Simulation summary

Q: What does r2SCAN+rVV10 give for cubic zinc-blende BeO with 41.7% of the cations substituted by Zn (zero external stress, random alloy modelled by one Be$_{28}$Zn$_{20}$O$_{48}$ SQS) (remark: not checked against measurements)?
A: The lattice parameter a is 4.101 angstrom.

Q: What does r2SCAN on PBEsol geometries give for randomly distributed W_Zr substitutional defects in ZrN (Fm$\bar{3}$m, No. 225) (Zr-site fraction 6%, overall site fraction 2.9/100)?
A: The approximate Zr share of the projected DOS at the Fermi level is 72 %, the approximate N share of the projected DOS at the Fermi level is 17 % and the approximate W share of the projected DOS at the Fermi level is 11 %.

Task: estimate the r²SCAN result for CdS (F$\bar{4}$3m, No. 216) (tensile loading in the [110] direction, uniaxial stress state) (remark: on a k-mesh that may miss the band edges).
Answer: calculated E$_{g}$ at 12.5% strain in tension 1.25 eV, calculated E$_{g}$ at 15% strain in tension 1.23 eV, calculated E$_{g}$ at 17.5% strain in tension 1.23 eV, calculated E$_{g}$ at 20% strain in tension 1.24 eV and calculated E$_{g}$ at 22.5% strain in tension 1.28 eV

Task: estimate the finite-field PBEsol result for those unreacted O-H bonds that were held in place (5 per cell) around the step O-H* + O-HfCl3* → (O)2HfCl2* + HCl (earlier: HfCl4 binds at O-H and loses Cl as HCl) on amorphous InGaZnO4 with 6.9 OH per nm² (1.2 nm² cell) (remark: not checked against measurements; one small patch, and a learned potential made the glass; the product may have lower forms; each bond is taken as a local mode).
Answer: combined infrared band strength of their stretches following the step, for polarisation normal to the surface 116 km/mol

Task: estimate the HSE06 ΔSCF on r2SCAN+rVV10 geometries result for a surface O atom (bonded to 2 Hf, and to Hf of the adsorbate; accepting an H bond from O; 0.2 Å below the adsorbate-free surface's top heavy atom) beside intact adsorbed HfCp(NMe2)3 on hydroxylated monoclinic HfO$_{2}$(001) surface (7.6 bridging OH/nm²) (surface coverage 0.95 nm⁻²) (remark: its lab check passed, but had no case like this; partly dissociated, with a bond stretched by over 18%; at best metastable, as a reacted form is lower).
Answer: E$_{B}$(O 1s) (adsorbate-free surface E$_{vac}$ = 0, calibrated to one experimental line) 535.23 eV and O 1s core-level shift with respect to the substrate line -0.08 eV

Q: What does r2SCAN on HSE06 geometries give for Au$_{Si}$-Ga$_{Si}$ in c-Si (charge -1, spin 1/2, about Cs symmetry, nucleus: Si with 3 Si at 2.34 to 2.37 Å and 1 Ga at 2.39 Å, 4.49 Å from the atom with the most spin, mean of 2 alike) (remark: the isotropic part lacks core polarization)?
A: The ²⁹Si Fermi contact term is -13.7 MHz and the anisotropic ²⁹Si hyperfine constant b (A∥ = a + 2b) is -2.96 MHz.

Q: What does r²SCAN give for a Ga atom (bonded to 5 O; to 6 O without the defect; 2.18 Å from the defect) at an O vacancy holding one H (charge -1; as H on metal; the missing O was bonded to 1 In, 1 Ga and 2 Zn; nearest metals Zn at 1.9 Å, Zn at 2.0 Å, Ga at 2.2 Å, In at 2.2 Å and Ga at 3.4 Å) in a-InGaZnO (In:Ga:Zn = 1:4:1) (remark: such values missed their lab check; a learned potential made the glass; metals trap two of the electrons, and in HSE06 such forms are almost never as stable as charge +1; includes a lasting rearrangement of the glass)?
A: The ⁷¹Ga quadrupolar coupling constant C_Q is 18.7 MHz and the quadrupole asymmetry parameter η is 0.56.

Task: estimate the transition-state theory with Eckart tunneling on PW6B95-D3(BJ)//ωB97X-D3(BJ) result for the gas-phase reaction Ta(NH$_{2}$)Br$_{4}$ + NH$_{3}$ → Ta(NH$_{2}$)$_{2}$Br$_{3}$ + HBr (remark: the same calculation in ωB97M-V missed its lab check on rates).
Answer: log10 of the high-pressure-limit rate constant (cm³ molecule⁻¹ s⁻¹) at 100 °C -19.1, log10 of the high-pressure-limit rate constant (cm³ molecule⁻¹ s⁻¹) at 200 °C -17.9, log10 of the high-pressure-limit rate constant (cm³ molecule⁻¹ s⁻¹) at 300 °C -17.1 and log10 of the high-pressure-limit rate constant (cm³ molecule⁻¹ s⁻¹) at 400 °C -16.6

Q: What does RPBE give for boron interfacial diffusion at the coincidence-lattice interface of Cu(111) against N-terminated WC-type TaN(0001) (periodic interface cell with 4:3 surface cells, 30° between the lattices, TaN strain -0.6% × -0.6%) (remark: the same calculation in r2SCAN missed its lab check; an idealized interface)?
A: The E(substitutional B) − E(most stable B state there) is 0.01 eV and the relative stability of the B interstitial (energy above the lowest-energy B state there) is 0.00 eV.

Q: What does optB88-vdW//rev-vdW-DF2 give for the reaction cyclo[C(CHC)CCHCHCH]* → cyclo[CCCHCHCH]* + CHC* on Al-terminated Ni2Al3(10-11) (remark: not checked against measurements)?
A: The ΔE$_{rxn}$ (species adsorbed separately) is 0.09 eV.

Task: estimate the optB88-vdW on rev-vdW-DF2 geometries result for an ordered monolayer of the phosphonic acid C8H19O3P (R-PO(OH)2 → RPO3* + H2, R = octyl) on pristine (110) facet of Ta (coverage 3.72 molecules nm⁻², 2 per surface cell) (remark: this kind of calculation missed its lab check; such changes were mostly too negative; noisy by about 0.05 eV).
Answer: work-function modification Δϕ due to the coating -2.32 eV

Q: What does r2SCAN molecular dynamics give for one impact of a neutral 25 eV Ar atom on 4H-SiC(0001), with one H on each top Si atom (incident along the normal, aimed at a point 0.1 Å from the highest Si atom, on a line that passes 0.10 Å from H 1.5 Å above the top and 0.10 Å from Si at the top, slab at 0 K) (remark: not checked against measurements; one trajectory, not a mean)?
A: The number of the slab's bonds left broken between the atoms that remain, after relaxing is 0.00.

Q: What does RPBE on rescaled rev-vdW-DF2 geometries give for Nb-substituted NiAl(100) (Al-terminated, one Al → Nb, site depth 2.9 Å) (remark: the same calculation in rev-vdW-DF2 missed its lab check on pure metals; the clean slab may be magnetic)?
A: The formation energy of substitutional Nb on the Al site (referenced to the elemental solids) is 1.37 eV.

Task: estimate the RPBE ΔSCF on r2SCAN+rVV10 geometries result for a C atom (in CH3; bonded to 3 H, and to 2 Cu of the surface) of the adsorbed product of the step AlMe3 → AlMe2* + Me* on pristine copper (100) substrate (surface coverage 0.99 nm⁻²) (remark: its lab check passed, but had no case like this; the product may have lower forms).
Answer: C 1s core-level binding energy (CLBE, Fermi-level reference, aligned to one measured peak) 283.39 eV

Task: estimate the LC-ωPBE-D3(BJ)/SMD//B3LYP-D4 result for the aqueous cleavage of the Si-O bond of Si(C(CH3)3)(CH3)2-OSiH3 (a cluster model of a silylated oxide or low-k film) by H3PO4 (extra explicit H2O: 3, etchant: 1 mol/L, pathway: direct, no adduct) (remark: this method missed its lab check; the change with temperature is unreliable).
Answer: lg(k/s⁻¹) per bond from Eyring theory at 80 °C and c(etchant) = 1 mol/L -8.2 and lg(k/s⁻¹) per bond from Eyring theory at 160 °C and c(etchant) = 1 mol/L -6.0

Q: What does rev-vdW-DF2 give for an ordered monolayer of the amine C8H19N (R-NH2 → RNH2*, R = octyl) on uncoated rutile-phase GeO$_{2}$(110) (coverage 4.2 molecules nm⁻², 3 per surface cell) (remark: this kind of calculation missed its lab check; sensitive to the slab's thickness; such tilts were far too large; not every molecule is bonded to the surface)?
A: The mean polar angle of the tail axes w.r.t. the surface normal is 36.3 °.

Task: estimate the r2SCAN ΔSCF on r2SCAN+rVV10 geometries result for a Cl atom (in Cl5Si2; bonded to Si; accepting an H bond from O) of the adsorbed product of the step O-H* + Si2Cl6 → O-Si(SiCl3)Cl2* + HCl (SiCl3 = trichlorosilyl) on hydroxylated β-Ga$_{2}$O$_{3}$(010) at a terminal OH coverage of 5.8 nm⁻² and a bridging OH coverage of 5.8 nm⁻² (surface coverage 0.73 nm⁻²) (remark: not checked against measurements; the product may have lower forms).
Answer: ΔBE(Cl 2p3/2) vs. Cl bonded to Si in Si$_{2}$Cl$_{6}$(g) -3.11 eV, Cl 2p3/2 BE shift, initial-state part (reference: Cl bonded to Si in gas-phase Si$_{2}$Cl$_{6}$) -1.85 eV and final-state effect on the Cl 2p3/2 core-electron binding energy shift from Cl bonded to Si in gaseous Si$_{2}$Cl$_{6}$ -1.26 eV

Task: estimate the LAK on r2SCAN geometries result for α-Ga2O3 (R-3c) with Al on 6.25% of the Ga sites (2.6×10²¹ cm⁻³) (periodic array of neutral dopants, at the undoped r2SCAN lattice, no spin-orbit coupling) (remark: not checked against measurements).
Answer: electron–dopant coupling strength (RMS matrix element × cell volume, Δk = 0.86 Å⁻¹, 1.91 eV from the CB edge) 26 eV Å³

Q: What does r2SCAN+rVV10 give for the reaction Si-C + HBr → Si-Br + H-C of one molecule with one Si-C bond in amorphous SiC:H dielectric whose H atomic fraction is 42% (represented by Si$_{40}$C$_{44}$H$_{60}$) (at one 1.88 Å bond picked for a low transition state, with the attacked Si bonded to 3 C and 1 Si, and the leaving C to 2 H and 2 Si at angles of 111°, 111° and 112° to the bond, with the molecule beside it, before it reacts) (remark: the glass is a bond-switching model)?
A: The q$_{Bader}$(attacked Si) is 2.10 e, the partial charge (Bader) on the leaving C is -1.38 e, the atoms-in-molecules (AIM) net charge of the molecule's bromine is -0.24 e and the Bader effective charge of the H atom that undergoes transfer is 0.20 e.

Q: What does rev-vdW-DF2 give for Hf(NMe2)4* on bare Ag(111) (coverage 0.87 × 10¹⁴ cm⁻², molecular state)?
A: The shortest Hf(adsorbate)-Ag(surface) bond length is 3.37 angstrom.

Q: What does r2SCAN+rVV10 give for polar Pca2₁ ZrO$_{2}$ containing Gd on 12.5% of cation sites together with compensating O-site vacancies on 3.12% of O sites (film orientation (001), 0% biaxial strain, Zr$_{28}$Gd$_{4}$O$_{62}$ simulation cell, one quasi-random structure) (remark: a more distorted form of the stress-free polar phase is lower)?
A: The mean q$_{B}$(Gd) is 2.21 e.

Q: What does ωB97M(2) with measured sublimation enthalpies give for the reaction Ru(chd)(CO)3(g) + 1/2 O2(g) → Ru(s) + C6H6(g) + 3 CO(g) + H2O(g) (chd: 1,3-cyclohexadiene) (remark: the same calculation in ωB97M-V missed its lab check)?
A: The enthalpy change of the reaction at 298 K is -0.45 eV.

Task: estimate the PBEsol on HSE06 geometries result for Nb$_{Sn}$-Zn$_{Sn}$ in rutile SnO$_{2}$ (charge 0, spin 1/2, about Cs symmetry, nucleus: Zn with 5 O at 2.00 to 2.27 Å, part of the defect, 2.27 Å from the atom with the most spin).
Answer: ⁶⁷Zn electric quadrupole coupling e²qQ/h 16.5 MHz and atomic spin population (Voronoi partitioning) -0.004 electrons

Task: estimate the DD-RSH-CAM result for the point defect Er$_{Ti}$ in tausonite (SrTiO$_{3}$).
Answer: nearest-neighbour Er–O distance, charge state +1 2.13 angstrom, displacement of Er from the lattice site in charge state +1 0.10 angstrom, nearest-neighbour Er–O distance, charge state -1 2.14 angstrom and displacement of Er from the lattice site in charge state -1 0.00 angstrom

Q: What does r2SCAN+rVV10 give for the reaction Si-O + H2 → Si-H + H-O of one molecule with one Si-O bond in amorphous Si$_{30}$B$_{8}$O$_{72}$ (borosilicate glass, 4 B : 15 Si) (at a typical Si–O–Si linkage of 126°, breaking bond 1.63 Å, target Si bonded to 4 O, leaving O to 2 Si) (remark: this method missed its lab check on reaction energies; the glass is a bond-switching model)?
A: The reaction free energy ΔG (T = 25 °C, p = 1 bar for each gas) is 2.06 eV, the reaction free energy ΔG (T = 400 °C, p = 1 bar for each gas) is 2.53 eV and the reaction free energy ΔG (T = 900 °C, p = 1 bar for each gas) is 3.16 eV.

Q: What does PBEsol on HSE06 geometries give for an O vacancy with added H (charge -1; 0.3 Å into the amorphous HfO2 from the interface; nearest its centre are H at 0.0 Å, Al at 1.6 Å and Hf at 2.0 Å) in a stack of all-amorphous HfO$_{2}$-on-Al$_{2}$O$_{3}$ stack (remark: atoms' shifts narrowly missed their lab check; one small model of the interface; includes a wider rearrangement of the stack)?
A: The defect-induced Al 2p BE shift in the initial-state approximation (one atom, 1.6 Å from the defect center) is 0.25 eV, the defect-induced Hf 4f BE shift in the initial-state approximation (one atom, 2.0 Å from the defect center) is -0.03 eV, the change in O 1s binding energy on introducing the defect (initial-state model, 2-atom average at 2.5 Å from the defect centre) is -0.01 eV, the initial-state O 1s BE shift due to the defect for the atom with the lower of 2 distinct values 2.6 Å from its center is -0.07 eV, the defect-induced O 1s core-level binding energy shift (initial-state approximation, single atom at 2.6 Å from the defect centre, higher-valued of 2 groups there) is 0.04 eV and the defect-induced Al 2p BE shift in the initial-state approximation (one atom, 2.6 Å from the defect center) is -1.07 eV.

Q: What does r²SCAN give for a Ga atom (bonded to 5 O; 3.18 Å from the defect) at interstitial H (charge -1; as a hydroxyl; nearest metals Zn at 2.6 Å, Zn at 2.6 Å, Zn at 2.6 Å, Ga at 2.6 Å and Zn at 2.8 Å) in a-InGaZnO (In:Ga:Zn = 1:3:6) (remark: not checked against measurements; a learned potential made the glass; it may ionize in a larger cell; metals trap two of the electrons, and in HSE06 such forms are almost never as stable as charge +1; includes a lasting rearrangement of the glass; without the cell's charged background, about 0.2 eV higher per unit of positive charge; with the core hole its sign may differ)?
A: The initial-state Ga 1s core-level binding energy shift relative to the Ga average in the defect-free film is -0.02 eV and the change in the atom's initial-state Ga 1s binding energy on introducing the defect is 0.12 eV.

Task: estimate the HSE06 result for an O vacancy near the interface of HfO2/SiO2 on Si(001) (model 2) (interface 3, second contact of SiO$_{2}$ with HfO$_{2}$, 0.6 Å into a-SiO$_{2}$, Hf/Si coordination 1/1) (remark: one site in one model; one charge is only metastable; a nearby site is lower; a lower state of another sort isn't counted; this method missed its lab check).
Answer: +2/0 trap level above the silicon valence band edge -0.03 eV, E$_{CBM}$(Si) − ε(+2/0) 1.15 eV, thermodynamic charge-state transition energy (+2/0) measured from the valence band top of amorphous HfO$_{2}$ 2.72 eV, (+2/0) charge transition level below the CBM of amorphous HfO$_{2}$ 2.83 eV, thermodynamic charge-state transition energy (+2/0) measured from the valence band top of amorphous SiO$_{2}$ 3.57 eV and (+2/0) charge transition level below the CBM of amorphous SiO$_{2}$ 3.90 eV

Q: What does HSE06 give for F$_{O}$-Hf$_{Al}$ in α-Al$_{2}$O$_{3}$ (R$\bar{3}$c, No. 167) (charge -1, spin 1/2, about C1 symmetry, nucleus: Al with 1 F at 1.76 Å and 5 O at 1.93 to 2.01 Å, 3.01 Å from the atom with the most spin)?
A: The ²⁷Al quadrupolar coupling constant is -4.79 MHz, the η is 0.19, the atomic spin population (Voronoi partitioning) is 0.071 electrons, the l = 0 projected spin population in the atom's PAW sphere is 0.007 electrons, the local p-channel spin population (PAW-sphere projection) is 0.012 electrons and the d-orbital spin population in the atom's PAW sphere is 0.007 electrons.

Task: estimate the optB88-vdW//rev-vdW-DF2 result for the reaction Al(C2H5)3* → Al(C2H5)2* + C2H5* on Al/Ir-terminated IrAl(110) precovered with 15.6 Ir per nm² (1.02 nm² cell) (remark: the same calculation in rev-vdW-DF2 missed its lab check on clean surfaces' barriers; a bond is so stretched that an adsorbate may be little more than its pieces; an adsorbed state may be short-lived; it may split as it lands; no saddle, as the path falls straight to the products).
Answer: activation energy along the proposed path, from the adsorbed reactant 0.09 eV

Q: What does r²SCAN give for an O atom (bonded to 2 In and 1 Ga at 1.86 to 2.13 Å) in a-InGaZnO (In:Ga:Zn = 3:2:1) (pristine, quenched model 7) (remark: such values missed their lab check; a learned potential made the glass)?
A: The NQCC C_Q for ¹⁷O is 5.59 MHz and the quadrupole asymmetry parameter η is 0.33.

Q: What does HSE06 on r2SCAN+rVV10 geometries give for polar Pca2₁ Hf$_{0.5}$Zr$_{0.5}$O$_{2}$ containing Lu on 6.25% of cation sites together with compensating O-site vacancies on 1.56% of O sites (coherent with the (001) plane of the polar phase at +2% biaxial strain, in its own most stable orientation, one SQS supercell (Hf$_{15}$Zr$_{15}$Lu$_{2}$O$_{63}$)) (remark: not checked against measurements)?
A: The calculated band-gap energy (counting any defect levels) is 4.98 eV.